Simulation summary

FeB-type TiSi (Pnma), +1% uniaxial strain along [010] by r2SCAN => volume 14.8 Å3/atom
SiGe (Cm), +1.5% uniaxial strain along [100] by HSE06@PBE (remark: doubtful: the step to a band edge, which was taken from another method's bands, may not hold here) => computed minimum direct band gap 0.875 eV
Eu2STe (P4/mmm) by PBE (remark: doubtful) => N(E) within ~0.2 eV of E$_F$ 0.646 states/eV per atom, spin polarization ratio near the Fermi energy 81.86 %
simple cubic antimony by PET-OMat-S (machine-learned potential) => highest phonon frequency at q = 0 for the cell used in the calculation 73.62 1/cm
HfO$_{10}$Zr$_4$ (I4/m, tetragonal), (001) biaxial strain, ε = +1.5% by PBEsol => lattice parameter a 8.117 Å, cell length c 5.030 Å, mass per unit volume 7.049 g/cc, average nearest-neighbor distance ⟨d$_{NN}$⟩ 2.201 Å, minimum first-shell distance around O 2.196 Å, first-shell O bond distance (max.) 2.214 Å
MgO$_6$Sr$_2$Te (P4/mmm, tetragonal), at 6 gigapascals by LDA => volume 12.0 Å3/atom
C$_5$Ge$_2$Si$_3$ (Cm, monoclinic) by PBE => enthalpy of formation -0.01 eV atom⁻¹
BiSbSnTe$_4$, 2D sheet, +1% in-plane biaxial strain by HSE06@PBE => computed minimum direct band gap 1.093 eV